Calculated properties

Calculations on a-SiO2–B2O3 (70.1 mol% SiO2, 29.9 mol% B2O3) with r2SCAN with HSE06's shift (remark: a learned potential made the glass) yield a calculated Tauc optical gap of 8.23 eV and a n (λ = 633 nm) of 1.459. With r2SCAN with HSE06's shift, we obtain for Si0.7Y0.3OxNy glass (N/(N+O) = 0.5) (remark: a learned potential made the glass) a calculated Tauc optical gap of 4.57 eV and a n (λ = 633 nm) of 1.918. With r2SCAN with HSE06's shift, we obtain for Nb0.81W0.19O2.595 glass (remark: a learned potential made the glass) a calculated Tauc optical gap of 4.02 eV. With r2SCAN with HSE06's shift, we obtain for Zr0.5Ti0.4Bi0.1O1.95 glass (remark: a learned potential made the glass) a calculated Tauc optical gap of 4.19 eV and a n (λ = 633 nm) of 2.292. Calculations on Si0.5Al0.33Y0.17O1.75 glass with r2SCAN with HSE06's shift (remark: a learned potential made the glass) yield a calculated Tauc optical gap of 6.45 eV and a n (λ = 633 nm) of 1.618. Calculations on Hf0.5Ti0.33W0.17O2.17 glass with r2SCAN with HSE06's shift (remark: a learned potential made the glass) yield a calculated Tauc optical gap of 4.08 eV and a n (λ = 633 nm) of 2.169. With r2SCAN with HSE06's shift, we obtain for Si0.63Al0.37OxNy glass (N/(N+O) = 0.61) (remark: a learned potential made the glass) a calculated Tauc optical gap of 4.84 eV and a n (λ = 633 nm) of 1.877. With r2SCAN with HSE06's shift, we obtain for Zr0.5Ti0.33Bi0.17O1.915 glass (remark: a learned potential made the glass) a calculated Tauc optical gap of 4.02 eV and a n (λ = 633 nm) of 2.303.